| Crystal | Symmetry | System | Theory | Remark | Result |
|---|---|---|---|---|---|
| nadorite (PbSbO₂Cl) | - | conduction electrons | HSE06 with spin–orbit coupling | - | Seebeck coefficient at 900 K and a carrier concentration of 1e+18 cm⁻³ -507 μV K⁻¹; Seebeck coefficient at 900 K and a carrier concentration of 1e+19 cm⁻³ -311 μV K⁻¹; Seebeck coefficient at 900 K and a carrier concentration of 1e+20 cm⁻³ -137 μV K⁻¹ |
| CaMgP2O7 | P-1 | electrons | HSE06 with spin–orbit coupling | - | Seebeck coefficient at 900 K and a carrier concentration of 1e+18 cm⁻³ -546 μV K⁻¹; Seebeck coefficient at 900 K and a carrier concentration of 1e+19 cm⁻³ -349 μV K⁻¹; Seebeck coefficient at 900 K and a carrier concentration of 1e+20 cm⁻³ -164 μV K⁻¹ |
| BiAlTeO₆ | P312 | - | r2SCAN meta-GGA | - | √⟨u_c²⟩ of O at 298 K 0.084 Å; rms vibrational amplitude of oxygen in a direction perpendicular to c at 298 K 0.076 Å |
| RbSc₃F₁₀ | Pmma | free holes | r2SCAN with spin–orbit coupling | The holes are so heavy that they may hop rather than move in bands, which the calculation assumes | Seebeck coefficient at 300 K and a carrier concentration of 1e+18 cm⁻³ 768 μV K⁻¹; Seebeck coefficient at 300 K and a carrier concentration of 1e+19 cm⁻³ 570 μV K⁻¹; Seebeck coefficient at 300 K and a carrier concentration of 1e+20 cm⁻³ 371 μV K⁻¹; Seebeck coefficient at 300 K and a carrier concentration of 1e+21 cm⁻³ 169 μV K⁻¹ |